Calculated properties

When Hf2N2ClBr [R3m] is calculated with PET-OMat-S+D3(BJ) (machine-learned potential), the K0 is 48 GPa.
When Zr3C2N [P6322, #182] is calculated with MACE-MPA-0 (machine-learned potential), the K0 is 224 GPa.
When Si2GeC [P-4m2, #115] is calculated with PET-OMat-S (machine-learned potential), the K0 is 114 GPa.
We ran EAM (force field) on Pd2Pt3 [R-3m, #166] and found that its K0 is 270 GPa.
When AlGaPSb [Pm] is calculated with PBE, the K0 is 58 GPa.
When HfSn3C4 [P-43m] is calculated with PBE, the K0 is 129 GPa.
We ran PET-OMat-S (machine-learned potential) on AlIn2BP4 [Cm, #8] and found that its K0 is 76 GPa.
We ran PBEsol on Sr4Te3S [Pm-3m] and found that its K0 is 38 GPa.
When Nb2Ta2C3N [Cmm2, #35] is calculated with PET-OMAD-S (machine-learned potential), the K0 is 275 GPa.
We ran GFN1-xTB (tight binding) on Nb2W2S5TeSe2 [Pm] (remark: doubtful: it relaxed to a cell whose proportions differ from the given one's by over 8%) and found that its K0 is 66 GPa.
We ran Stillinger-Weber (force field) on Cd4Zn2Te3S3 [C2] and found that its K0 is 59 GPa.
We ran PET-OMat-S (machine-learned potential) on Th3YP8 [Pm, #6] and found that its K0 is 94 GPa.